Simulation summary

compound & symmetry & method & calculated E$_{gap}$ [eV] \\
\hline
manganese fluosilicate & R$\bar{3}$ & PBE+U & 5.62 \\